Task: estimate the GGA-PBE result for TaMoPt4Si6 in Pm (+1.6% uniaxial strain along [001], other dimensions held).
Answer: mean nearest-neighbour (NN) spacing 2.470 angstrom, shortest Ta–X distance (X in the first shell) 2.597 angstrom and d<sub>max</sub> from Ta to its first coordination shell 3.004 angstrom

Q: What does GGA-PBEsol give for HfRuMoN3 in I4mm (on the lattice of HfTiMoN3)?
A: The mean nearest-neighbour (NN) spacing is 2.043 angstrom and the ⟨d⟩ from the Ru site to its 6 NNs is 2.192 angstrom.

Q: What does GGA-PBE give for HgTe in F-43m (on the lattice of CdTe)?
A: The mean nearest-neighbour (NN) spacing is 2.866 angstrom and the ⟨d⟩ from the Hg site to its 4 NNs is 2.866 angstrom.

Task: estimate the GGA-PBE result for orthorhombic Ga<sub>2</sub>Pb<sub>2</sub>Au in Aea2, #41 (on the lattice of AuPb2Sn2).
Answer: mean nearest-neighbour (NN) spacing 2.902 angstrom and ⟨d⟩ from the Ga site to its 4 NNs 2.890 angstrom

Q: What does GGA-PBEsol give for ScTi6Nb in P-6m2 (+4.5% shear strain between [1-100] and [0001])?
A: The mean nearest-neighbour (NN) spacing is 2.822 angstrom, the shortest Sc–X distance (X in the first shell) is 2.867 angstrom and the d<sub>max</sub> from Sc to its first coordination shell is 2.978 angstrom.

Q: What does GGA-PBE give for trigonal MoNbN<sub>2</sub> in P-3m1, #164 (on the lattice of WMoN2)?
A: The mean nearest-neighbour (NN) spacing is 2.179 angstrom and the ⟨d⟩ from the Nb site to its 6 NNs is 2.207 angstrom.

Q: What does GGA-PBEsol give for calcite-type iron(II) carbonate (+2.25% shear strain between [1-100] and [0001])?
A: The mean nearest-neighbour (NN) spacing is 1.455 angstrom, the shortest Fe–X distance (X in the first shell) is 2.092 angstrom and the d<sub>max</sub> from Fe to its first coordination shell is 2.127 angstrom.

Q: What does PBE+D3(BJ) give for trigonal Pb<sub>3</sub>ZrS<sub>4</sub>Se<sub>4</sub> in P3m1, #156 (on the lattice of ZrSn3S4Se4)?
A: The mean nearest-neighbour (NN) spacing is 2.705 angstrom and the ⟨d⟩ from the Pb site to its 6 NNs is 2.747 angstrom.

Q: What does GGA-PBE give for tetragonal Zr<sub>3</sub>SrBa<sub>2</sub>O<sub>9</sub> in P4/mmm, #123 (on the lattice of Ba2SrTi3O9)?
A: The mean nearest-neighbour (NN) spacing is 2.154 angstrom and the ⟨d⟩ from the Zr site to its 6 NNs is 1.996 angstrom.

Q: What does DFT-LDA give for tetragonal BiAlPb<sub>2</sub>O<sub>6</sub> in P4/mmm, #123?
A: The mean nearest-neighbour (NN) spacing is 2.082 angstrom, the cell length a is 4.009 angstrom, the cell length c is 7.897 angstrom and the ⟨d⟩ from the Bi site to its 6 NNs is 2.032 angstrom.

Task: estimate the GGA-PBEsol result for hcp palladium in P6<sub>3</sub>/mmc, #194 (+2.25% shear strain between [1-100] and [0001]).
Answer: mean nearest-neighbour (NN) spacing 2.719 angstrom, shortest Pd–X distance (X in the first shell) 2.719 angstrom and d<sub>max</sub> from Pd to its first coordination shell 2.800 angstrom

Task: estimate the r2SCAN meta-GGA result for WMoRu5Ir in Amm2 (+3.6% shear strain between [100] and [001]).
Answer: mean nearest-neighbour (NN) spacing 2.641 angstrom, shortest W–X distance (X in the first shell) 2.653 angstrom and d<sub>max</sub> from W to its first coordination shell 2.765 angstrom

Task: estimate the r2SCAN+D3(BJ) result for orthorhombic Mo<sub>3</sub>WS<sub>6</sub>Se<sub>2</sub> in Pmm2, #25 (+3.6% shear strain between [100] and [001]).
Answer: mean nearest-neighbour (NN) spacing 2.410 angstrom, shortest Mo–X distance (X in the first shell) 2.387 angstrom and d<sub>max</sub> from Mo to its first coordination shell 2.527 angstrom

Task: estimate the GGA-PBEsol result for monoclinic SnGe<sub>2</sub>Si<sub>2</sub> in Cm, #8 (-3% biaxial strain in the (100) plane, other dimensions held).
Answer: mean nearest-neighbour (NN) spacing 2.386 angstrom, shortest Ge–X distance (X in the first shell) 2.370 angstrom and d<sub>max</sub> from Ge to its first coordination shell 2.574 angstrom

Task: estimate the r2SCAN meta-GGA result for orthorhombic Zr<sub>3</sub>CN<sub>2</sub> in Immm, #71 (+1.2% shear strain between [001] and [010]).
Answer: mean nearest-neighbour (NN) spacing 2.304 angstrom, shortest N–X distance (X in the first shell) 2.309 angstrom and d<sub>max</sub> from N to its first coordination shell 2.344 angstrom

Q: What does GGA-PBEsol give for cubic MgLi<sub>6</sub>Br<sub>8</sub> in Fm-3m, #225 (on the lattice of Li6MgCl8)?
A: The mean nearest-neighbour (NN) spacing is 2.545 angstrom and the Br-site bond distance averaged over the first neighbor shell is 2.549 angstrom.

Q: What does r2SCAN meta-GGA give for monoclinic SiSn in Cm, #8 (+1.5% biaxial strain in the (001) plane, other dimensions held)?
A: The mean nearest-neighbour (NN) spacing is 2.518 angstrom, the shortest Si–X distance (X in the first shell) is 2.377 angstrom and the d<sub>max</sub> from Si to its first coordination shell is 2.635 angstrom.

Task: estimate the GGA-PBE result for a two-dimensional crystal of Ta<sub>2</sub>PdS<sub>4</sub>Se<sub>2</sub> (+1% biaxial strain in its plane).
Answer: mean nearest-neighbour (NN) spacing 2.460 angstrom, vertical height h between the lowest and highest atoms 3.613 angstrom, shortest Ta–X distance (X in the first shell) 2.494 angstrom and d<sub>max</sub> from Ta to its first coordination shell 2.770 angstrom

Task: estimate the PBE+D3(BJ) result for trigonal CuSb<sub>2</sub>GaTe<sub>5</sub> in P3m1, #156 (+3.6% biaxial strain in the (0001) plane, other dimensions held).
Answer: mean nearest-neighbour (NN) spacing 2.939 angstrom, shortest Te–X distance (X in the first shell) 2.796 angstrom and d<sub>max</sub> from Te to its first coordination shell 3.169 angstrom

Q: What does GGA-PBEsol give for orthorhombic TiHfGe<sub>2</sub>Si<sub>2</sub> in F222, #22 (-3% uniaxial strain along [100], other dimensions held)?
A: The mean nearest-neighbour (NN) spacing is 2.604 angstrom, the shortest Ge–X distance (X in the first shell) is 2.594 angstrom and the d<sub>max</sub> from Ge to its first coordination shell is 2.894 angstrom.

Q: What does GGA-PBEsol give for a two-dimensional crystal of HfWZr<sub>2</sub>Se<sub>8</sub>?
A: The mean nearest-neighbour (NN) spacing is 2.597 angstrom, the vertical height h between the lowest and highest atoms is 3.288 angstrom, the cell length a is 6.206 angstrom, the cell parameter along the b axis is 7.203 angstrom and the ⟨d⟩ from the Hf site to its 6 NNs is 2.644 angstrom.

Task: estimate the GGA-PBE result for rhombohedral Sn<sub>2</sub>SSe in R-3m, #166 (on the lattice of Cd2SSe).
Answer: mean nearest-neighbour (NN) spacing 2.790 angstrom and ⟨d⟩ from the Sn site to its 6 NNs 2.812 angstrom

Q: What does r2SCAN meta-GGA give for monoclinic TiZrHfN<sub>3</sub> in C2/m, #12 (+1% biaxial strain in the (001) plane, other dimensions held)?
A: The mean nearest-neighbour (NN) spacing is 2.203 angstrom, the shortest Zr–X distance (X in the first shell) is 2.254 angstrom and the d<sub>max</sub> from Zr to its first coordination shell is 2.305 angstrom.

Task: estimate the GGA-PBEsol result for wurtzite aluminium nitride in P6<sub>3</sub>mc, #186 (+3% uniaxial strain along [11-20], other dimensions held).
Answer: mean nearest-neighbour (NN) spacing 1.906 angstrom, shortest N–X distance (X in the first shell) 1.906 angstrom and d<sub>max</sub> from N to its first coordination shell 1.917 angstrom

Q: What does GGA-PBEsol give for SnIn in Imma (remark: doubtful)?
A: The mean nearest-neighbour (NN) spacing is 3.303 angstrom and the cell parameter along the b axis is 9.446 angstrom.

Task: estimate the rev-vdW-DF2 result for hexagonal Al<sub>2</sub>SbCl in P-6m2, #187 (on the lattice of Tl2SbCl).
Answer: mean nearest-neighbour (NN) spacing 2.633 angstrom and Al-site bond distance averaged over the first neighbor shell 3.053 angstrom

Task: estimate the GGA-PBEsol result for tetragonal Zn<sub>5</sub>MgP in P4/mmm, #123 (on the lattice of MgPd5P).
Answer: mean nearest-neighbour (NN) spacing 2.547 angstrom and Zn-site bond distance averaged over the first neighbor shell 2.624 angstrom

Q: What does GGA-PBE give for orthorhombic Co<sub>2</sub>Fe<sub>5</sub> in Fmmm, #69 (+2.4% biaxial strain in the (001) plane, other dimensions held)?
A: The mean nearest-neighbour (NN) spacing is 2.477 angstrom, the shortest Fe–X distance (X in the first shell) is 2.470 angstrom and the d<sub>max</sub> from Fe to its first coordination shell is 2.523 angstrom.

Task: estimate the GGA-PBE result for GeSc2Se2Te2 in Pmm2 (+1.5% biaxial strain in the (010) plane, other dimensions held).
Answer: mean nearest-neighbour (NN) spacing 2.769 angstrom, shortest Te–X distance (X in the first shell) 2.815 angstrom and d<sub>max</sub> from Te to its first coordination shell 3.011 angstrom

Task: estimate the GGA-PBE result for rhombohedral Pd<sub>4</sub>GeSi<sub>3</sub> in R3, #146 (on the lattice of Ni4GeSi3).
Answer: mean nearest-neighbour (NN) spacing 2.425 angstrom and ⟨d⟩ from the Pd site to its 13 NNs 2.625 angstrom

Task: estimate the GGA-PBE result for WSb2 in Fdd2 (on the lattice of CrSb2).
Answer: mean nearest-neighbour (NN) spacing 2.684 angstrom and ⟨d⟩ from the W site to its 6 NNs 2.692 angstrom

Q: What does GGA-PBEsol give for YScGaN3 in Cmmm (on the lattice of YScInN3)?
A: The mean nearest-neighbour (NN) spacing is 2.196 angstrom and the ⟨d⟩ from the Ga site to its 6 NNs is 2.291 angstrom.